r²SCAN gives trigonal ScHf3N2 (P-3m1) an interband ε2 (3 eV) of 9.3 and an interband ε2 (5 eV) of 7.7. r²SCAN predicts that orthorhombic CaYAuSe3 (Pnma) has a mean Bader charge (Ca) of 1.53 e, a mean Bader charge (Y) of 1.95 e, a mean Bader charge (Au) of -0.21 e and a mean Bader charge (Se) of -1.09 e. r2SCAN+rVV10 predicts that RbCe2CuTe4 (Cmcm) has an energy above hull of 12 meV/atom, a cohesive energy of 4.35 eV/atom, a density of 5.70 g/cm³ and a formation energy with spin-orbit coupling of -1.366 eV/atom. r2SCAN shifted to the HSE06 gap gives rhombohedral Na3Cd3ReO8 (R-3m) a refractive index at long wavelengths of 2.16, an electronic permittivity of 4.67, a refractive index at 589 nm of 2.34, a birefringence at long wavelengths of 0.282, a birefringence at 589 nm of 0.409 and a Abbe number of 7.0. r²SCAN gives rhombohedral CaSc2Zn9 (R-3m) a colour CIELAB (L*) of 74, a colour CIELAB (a*) of 8, a colour CIELAB (b*) of 0.00 and a colour CIELAB (C*) of 8. r²SCAN gives orthorhombic AmCm3V4O16 (C222) a mean Bader charge (Am) of 2.23 e, a mean Bader charge (Cm) of 2.23 e, a mean Bader charge (V) of 2.26 e and a mean Bader charge (O) of -1.12 e. r2SCAN+rVV10 gives monoclinic Al2TeSCl2 (Cm) an electron effective mass of 0.49 electron masses. r2SCAN+rVV10 shifted to the HSE06 gap predicts that CsGdSe2 (R-3m) has a calculated onset above band gap of 0.50 eV, an onset of direct absorption at 10 per μm of 3.29 eV, a direct absorption at 589 nm of 0.00 per μm and an efficiency of an ideal solar cell 0.5 μm thick by direct absorption of 4.2 %. r²SCAN gives orthorhombic CaPdSn2 (Cmcm) a colour CIELAB (L*) of 77, a colour CIELAB (a*) of -1, a colour CIELAB (b*) of -1 and a colour CIELAB (C*) of 1. r2SCAN+rVV10 predicts that Na3Ti2VTe6 (C2/m) has a nearest neighbours (Ti–Te) of 2.76 Å, a nearest neighbours (V–Te) of 2.82 Å and a nearest neighbours (Na–Te) of 3.11 Å. r2SCAN+U gives monoclinic CoMnSeO6 (C2/c) an other spins edge below the valence band top of 0.14 eV and an other spins edge above the conduction band bottom of 1.76 eV. r²SCAN predicts that monoclinic B8O (Pm) has a mean Bader charge (B) of 0.21 e and a mean Bader charge (O) of -1.67 e. r2SCAN+rVV10 predicts that Cu(H2PO2)2 (P21/c) has an elastic constant (C46) of -1.0 GPa. r²SCAN gives hexagonal Mg4PdPtSi2 (P-6m2) a wavelength (dip in reflectance) of 390 nm and a reflectance (dip in reflectance) of 45 %. r²SCAN gives tetragonal Yb2Ru3RhSi4 (P-4m2) an electrons per atom (filled shells, Yb 5d) of 1.9, a band centre from the Fermi level (filled shells, Yb 5d) of -3.86 eV, an electrons per atom (filled shells, Yb 4f) of 13.6, a band centre from the Fermi level (filled shells, Yb 4f) of -0.65 eV, an electrons per atom (filled shells, Ru 4d) of 7.5 and a band centre from the Fermi level (filled shells, Ru 4d) of -2.48 eV. r²SCAN gives monoclinic Ca4PdCu (C2/c) a nearest neighbours (Ca–Pd) of 2.93 Å and a nearest neighbours (Ca–Cu) of 2.97 Å. r²SCAN predicts that Fe5Co3 (I4/mmm) (remark: metallic, and in good metals electrons carry most of the heat) has a bulk over shear modulus of 1.71, a longitudinal sound speed of 6.65 km/s, a transverse sound speed of 3.81 km/s, a mean sound speed of 4.23 km/s, a Debye temperature of 560 K and a minimum lattice thermal conductivity of 1.6 W/(m K). r²SCAN gives BaNi5Sb2 (Immm) an interband ε2 (0.5 eV) of 72, an interband ε2 (0.75 eV) of 52, an interband ε2 (1 eV) of 34, an interband ε2 (1.25 eV) of 26, an interband ε2 (1.5 eV) of 18 and an interband ε2 (2 eV) of 11. HSE predicts that orthorhombic SrNiC2 (Amm2) has a calculated least direct gap of 0.91 eV and a calculated band gap with spin-orbit coupling of 0.56 eV. r²SCAN predicts that PdCu5 (Amm2) has a permittivity at 633 nm (ε1) of -12 and a permittivity at 633 nm (ε2) of 15. r²SCAN gives monoclinic Mg17PtAl11 (Cm) a states at the Fermi level of 0.34 per eV per atom. r²SCAN predicts that CaLa3GaSi3 (Pmm2) has a states at the Fermi level per eV per atom of its element (Ca 3d) of 0.36, a states at the Fermi level per eV per atom of its element (La 5d) of 0.65, a states at the Fermi level per eV per atom of its element (La 4f) of 0.085, a states at the Fermi level per eV per atom of its element (Ga 4s) of 0.013, a states at the Fermi level per eV per atom of its element (Ga 4p) of 0.32 and a states at the Fermi level per eV per atom of its element (Si 3p) of 0.18. r²SCAN gives tetragonal CeAgAsO (P4/nmm) a reflectance (450 nm) of 14 %, a reflectance (550 nm) of 38 %, a reflectance (633 nm) of 57 % and a reflectance (650 nm) of 58 %. r2SCAN+rVV10 gives CsSbH2Br8 (P-1) a band centre from the valence band top (filled shells, H 1s) of -5.04 eV, an electrons per atom (filled shells, Br 4p) of 5.3 and a band centre from the valence band top (filled shells, Br 4p) of -1.53 eV. r2SCAN+rVV10 predicts that monoclinic Tl3USn2Se6 (C2/m) has a mean Bader charge (Tl) of 0.55 e, a mean Bader charge (U) of 1.94 e, a mean Bader charge (Sn) of 0.97 e and a mean Bader charge (Se) of -0.92 e. r²SCAN gives orthorhombic SrMg2Ga6 (Immm) an interband ε2 (3 eV) of 20 and an interband ε2 (5 eV) of 4.5. r²SCAN gives triclinic YbSc3(BO3)4 (P-1) a magnetisation of 0.056 T. r2SCAN+rVV10 predicts that monoclinic Sc5PTe5 (C2/m) has an elastic constant (C46) of 0.4 GPa. r2SCAN+rVV10 predicts that rhombohedral CdAlAsSe (R3m) has an electron density of states mass of 0.12 m_e, an effective density of conduction states at 300 K of 1.1e+18 per cm³, a distance to the next conduction band of 1.11 eV, a hole mass of 0.54 m_e, a hole density of states mass of 1.4 m_e and an effective density of valence states at 300 K of 4e+19 per cm³. r2SCAN+U gives tetragonal K2FeP2O7 (P-42_1m) a mean Bader charge (K) of 0.89 e, a mean Bader charge (Fe) of 1.50 e, a mean Bader charge (P) of 3.86 e and a mean Bader charge (O) of -1.57 e. r²SCAN predicts that orthorhombic LaRu2GeC (Cmcm) has a resistivity times mean free path along worst axis of 27.3 ×10⁻¹⁶ Ω m². r²SCAN gives monoclinic SrAg2SiSe2S2 (C2) an elastic constant (C11) of 79.2 GPa, an elastic constant (C12) of 38.2 GPa, an elastic constant (C13) of 38.7 GPa, an elastic constant (C22) of 52.2 GPa, an elastic constant (C23) of 37.5 GPa and an elastic constant (C33) of 77.0 GPa.